First-principles data

When Fe5Co4Si [Cmmm] is calculated with DFT-r2SCAN, the elastic shear modulus is 114 GPa and the modulus of elasticity is 287 GPa.

We ran r²SCAN+rVV10 on Nb2TeSe3I4 [Cm] and found that its elastic shear modulus is 13 GPa and its modulus of elasticity is 32 GPa.

When NbPtIn [F-43m] is calculated with DFT-r2SCAN, the E_f is -0.56 eV/atom.

When TlSr2Nb3O10 [P4/mmm] is calculated with r²SCANh, the calculated E_g^dir is 3.14 eV, the calculated band gap including spin-orbit coupling is 2.73 eV, the theoretical density is 5.84 g/cm3 and the formation energy with respect to competing phases is 10 meV/atom.

We ran DFT-r2SCAN on Rb4Hf2ZrSn2O12 [P-3m1] and found that its hydrogenic donor binding energy is 59.7 meV, its a_B* of a hydrogen-like donor is 8.5 Å and its static permittivity ε_s in the screened Coulomb potential of a point charge is 14.4.

We ran DFT-r2SCAN on IrPtZn2 [Fm-3m] and found that its E_f is -0.41 eV/atom.

When In2GeTeSe [P3m1] is calculated with DFT-HSE06, the calculated E_g^dir is 0.47 eV and the calculated band gap including spin-orbit coupling is 0.36 eV.

We ran DFT-r2SCAN on Y2Al2C3 [R-3m] and found that its theoretical density is 4.55 g/cm3, its formation energy with respect to competing phases is -10 meV/atom and its E_coh is 5.95 eV/atom.

When CdBe4Te5 [C2] is calculated with r²SCAN+rVV10, the bulk modulus is 56 GPa.

We ran DFT-r2SCAN on the neutral nickel vacancy in Hf3NiPt2 [Pnma] and found that its M_tot(with vacancy) − M_tot(pristine) is 0.00 Bohr magnetons.

When a Sc3HfP4(201) slab [Cmmm] is calculated with DFT-r2SCAN, the WF is 3.89 eV.

When Ag2GeBr4 [Cm] is calculated with DFT-HSE06, the E_f is -0.49 eV/atom.